Calculated properties

r²SCAN gives InIrY4 in #216 an energy of formation of -0.65 eV/atom.

r²SCAN gives calcite-type cadmium carbonate an electron mass (in the ab plane) of 0.45 m_e and an electron mass (along c) of 1.6 m_e.

r2SCAN+rVV10 predicts that C9H17Cl4N3O5Pt in #2 has an energy above hull of 252 meV/atom, a cohesive energy of 4.27 eV/atom, a density of 2.36 g/cm³ and a formation energy with spin-orbit coupling of -0.444 eV/atom.

r²SCAN predicts that Ge4Ir3Ni in #6 has a states at the Fermi level per eV per atom of its element (Ni 3d) of 0.28, a states at the Fermi level per eV per atom of its element (Ir 5d) of 0.37, a states at the Fermi level per eV per atom of its element (Ge 4s) of 0.032 and a states at the Fermi level per eV per atom of its element (Ge 4p) of 0.20.